Simulation summary

Calculations on KRe2N5 [P31m] (no spin) with r2SCAN+rVV10 yield a formation energy of -0.07 eV/atom.
Calculations on triclinic NbNaOBr4 [P1, triclinic] with r2SCAN+rVV10 yield a formation energy of -1.61 eV/atom.
With r²SCAN, we obtain for hexagonal In3Au2CuSc3 [P-62m, hexagonal] a formation energy of -0.68 eV/atom.
Calculations on trigonal lutetium oxyselenide [P-3m1, trigonal] with vdW-DF-cx yield a formation energy of -3.15 eV/atom.
Calculations on Hf2OsIr [Fm-3m] (no spin) with r²SCAN yield a formation energy of -0.82 eV/atom.
Calculations on trigonal Ga3Ni2 [P-3m1, trigonal] with r²SCAN yield a formation energy of -0.43 eV/atom.
With PBE, we obtain for Ba2GdBiO6 [P21/c] a formation energy of -2.39 eV/atom.
Calculations on tetragonal MgRb3H5 [I4/mcm, tetragonal] with r2SCAN+rVV10 yield a formation energy of -0.32 eV/atom.